First-principles data

* reaction Ta((CH3)3CN)(N(CH3)2)3(NH3)* → Ta((CH3)3CN)(N(CH3)2)2(NH3)* + N(CH3)2* on N-terminated ε-TaN(10-11): harmonic transition-state theory on r2SCAN+rVV10//rev-vdW-DF2 (remark: the same calculation in rev-vdW-DF2 missed its lab check on barriers; a pose with a barely broken bond is lower) log₁₀ of the forward rate constant k_f (s⁻¹) at 200 °C 12.5, log₁₀ of the forward rate constant k_f (s⁻¹) at 300 °C 12.5, log₁₀ of the forward rate constant k_f (s⁻¹) at 400 °C 12.5
* layered hexagonal (held flat) AlN with Sb on 8.33% of the cation sites, stress-free, one quasi-random Al44Sb4N48 cell: r2SCAN+rVV10 crystal volume per cation-sublattice site 20.58 Å^3, ratio of the c to the a lattice parameter 1.256
* anatase TiO2 [I41/amd], Co on Ti's site, charge +2, spin 3/2, about C1 symmetry: DD-PBE0 on HSE06 geometries (remark: a lower, rearranged state exists) total spin-up minus spin-down population of the Co atoms 1.02 electrons, total spin-up minus spin-down population of the O atoms 2.04 electrons, total spin-up minus spin-down population of the Ti atoms -0.06 electrons
* AlCl2* → AlCl* + Cl* on P-precovered Al/Co-terminated CoAl(110) (5.5 P/nm²), 0.91 nm² cell: harmonic transition-state theory on RPBE//rev-vdW-DF2 (remark: may include the slab's own magnetism; the saddle has no imaginary mode on a rigid slab; the surface itself rearranges) log10 of the reverse rate constant in s⁻¹ at 300 °C, per site at unit coverages 10.9
* α-cristobalite SiO2(101) slab with single (Q3) silanols at a coverage of 4.9 nm⁻², C atom (in a molecule with no bond to the surface; bonded to N and 3 C) of intact adsorbed tBuNH2, coverage 0.61 per nm²: r2SCAN ΔSCF on r2SCAN+rVV10 geometries (remark: its lab check passed, but had no case like this) C 1s BE (vs. E_vac of the adsorbate-free surface, one-point calibration to experiment) 291.64 eV
* amorphous In-Ga-O with In:Ga = 1:2, O atom (neighbours Ga at 1.85 Å (which has 5 O), Ga at 1.85 Å (4 O), Ga at 1.98 Å (5 O)), defect-free, quenched sample 2, 1 eV broadening, energy scale calibrated to ZnO's measured peak: r2SCAN with a full core hole (remark: such values missed their lab check; a learned potential made the glass) O K-edge absorption onset at a cross section of 0.25 Mb 532.85 eV, center of gravity of the O K-edge absorption from 528 to 548 eV 538.73 eV, 1st peak energy in O K-XANES (of 3 peaks) 535.0 eV, O K-edge photoabsorption peak location (no. 2 of 3) 537.1 eV, oxygen K-edge NEXAFS peak position (3rd peak out of 3) 540.5 eV
* a Ge dangling bond (backed by two Ge and one O) with added O near the interface of GeO2 on Ge(001), 0.8 Å into the Ge from interface 1: HSE06 (remark: one site in one model; a lower structure may be missing; the passivant also bonds to other atoms; includes a wider rearrangement of the stack; its depth differs with its charge; this method missed its lab check) thermodynamic transition level ε(+1/-1) relative to the Ge valence band maximum 0.14 eV
* V2N [P-31m, #162], point defect Ga_N, the lowest of the inequivalent sites: r2SCAN (remark: not checked against measurements) solution energy of Ga relative to bulk Ga and N2 6.71 eV
* surface reaction NH3* + I* → NH2* + HI* on the Si-terminated Mo5Si3(110) surface: optB88-vdW//rev-vdW-DF2 (remark: the same calculation in rev-vdW-DF2 missed its lab check) activation barrier from reactants adsorbed at infinite separation 1.98 eV
* a-InGaZnO4 obtained at a quenching rate of 3 K ps⁻¹, O vacancy with one H 2.5 Å away (charge 0; as H on metal; the missing O was bonded to 3 In; the metals nearest to the vacant site are In at 2.1 Å, In at 2.1 Å, In at 2.2 Å, Zn at 2.9 Å and Ga at 3.5 Å): HSE06 on r2SCAN geometries (remark: not checked against measurements; a learned potential made the glass; it may ionize in a larger cell; this form is never the stable one in HSE06) root-mean-square width of the entire electron spin resonance spectrum arising from indium, gallium and hydrogen hyperfine interactions 165.5 mT, standard deviation of the full EPR spectrum due to In, Ga and H hyperfine splittings excluding the largest-contributing nucleus 105.8 mT, spin-density participation ratio normalised to a cell of about 170 atoms 0.080
* BCl3 adsorbed on a β-Si3N4(10-10) surface terminated with 4.5 NH2 nm⁻² and 4.5 NH nm⁻², coverage 0.76 per nm², intact: r2SCAN+rVV10 minimum B-N distance between adsorbate B and surface N 1.58 Å, shortest H-bond distance r(H···Cl), surface N-H donor 2.41 Å, largest B-Cl bond length change upon adsorption 0.131 Å
* amorphous In-Ga-O with In:Ga = 1:1, O atom (neighbours Ga at 1.89 Å (which has 4 O), Ga at 1.92 Å (4 O), Ga at 1.97 Å (5 O); 2.43 Å from the defect) at an O vacancy holding one H (charge +1; as H on metal; the missing O was bonded to 3 Ga; nearest metals Ga at 1.7 Å, Ga at 2.0 Å, Ga at 2.3 Å, Ga at 3.3 Å and In at 3.5 Å): r2SCAN (remark: not checked against measurements; a learned potential made the glass; without the cell's charged background, about 0.2 eV higher per unit of positive charge; with the core hole its sign may differ) initial-state oxygen 1s core-electron binding energy minus its mean value in the film without defects 0.95 eV, initial-state chemical shift of the O 1s XPS binding energy from the same atom's defect-free value 0.61 eV
* direct dissociation of CF* to adsorbed C and adsorbed F over Pt(111): optB88-vdW//rev-vdW-DF2 (remark: not checked against measurements) Δ_rE for separately adsorbed species 1.11 eV
* hydroxylated m-ZrO2(-111) at a bridging OH coverage of 4.5 nm⁻², O atom (bonded to C, and to Zr of the surface) of intact adsorbed CoCp(CO)2, coverage 0.75 per nm²: r2SCAN on r2SCAN+rVV10 geometries (remark: less sure, as electrons probably drifted into a level that the hole pulls down) Bader charge on O in the core-hole state, including the charge of the hole -0.72 e, Bader electron gain ΔN of the adsorbate in response to core ionization (overestimates the transferred charge) 0.11
* the aqueous equilibrium [Ag(C3H4N2)(OH)] + C3H3N2⁻ ⇌ [Ag(C3H3N2)2]⁻ + H2O, ligand, in any protonation state: pyrazole: ωB97M-V/SMD//B3LYP-D4 with 12 explicit outer waters (remark: this method missed its lab check; the method's mean absolute error on like measurements is 2.5 log units) lg K for complex formation at 25 °C 6.3, standard reaction Gibbs energy at 25 °C -36.1 kJ/mol
* amorphous In-Ga-Zn oxide (In:Ga:Zn = 2:3:1), O atom (neighbours Ga at 1.87 Å (which has 4 O), Ga at 1.91 Å (3 O), In at 2.24 Å (6 O); 5.46 Å from the defect) at an O vacancy holding one H (charge 0; as H on metal; the missing O was bonded to 1 In, 2 Ga and 1 Zn; nearest metals Ga at 1.8 Å, Ga at 2.2 Å, In at 2.4 Å, Zn at 2.9 Å and Ga at 3.6 Å): HSE06 on r2SCAN geometries (remark: a learned potential made the glass; it may ionize in a larger cell; this form is never the stable one in HSE06) atomic s spin population ρ_s in the PAW sphere 0.010 electrons, p-orbital spin population in the atom's PAW sphere 0.041 electrons